Simulation summary

We ran r²SCAN+rVV10 on Fm-3m GeTe(110) on P41212 SiO2(100) and found that its shortest distance across the interface is 1.81 Å.
We ran r²SCAN+rVV10 on Im-3m Cr(100) on top of Pnnm FeAs2(101) and found that its shortest distance across the interface is 2.44 Å and its interface dipole is -1.00 eV.